Calculated properties

Within r2SCAN, Sc3Cu4Ga2 (C2/m) (remark: metallic, and in good metals electrons carry most of the heat) is found to have a bulk over shear modulus of 1.96, a longitudinal sound speed of 5.33 km/s, a transverse sound speed of 2.94 km/s, a mean sound speed of 3.27 km/s, a Debye temperature of 386 K and a minimum lattice thermal conductivity of 0.98 W/(m K).
Within r2SCAN, monoclinic TiV₆Mo₂ (No. 12) (remark: metallic, and in good metals electrons carry most of the heat) is found to have a bulk over shear modulus of 3.25, a longitudinal sound speed of 5.61 km/s, a transverse sound speed of 2.62 km/s, a mean sound speed of 2.95 km/s, a Debye temperature of 363 K and a minimum lattice thermal conductivity of 1.0 W/(m K).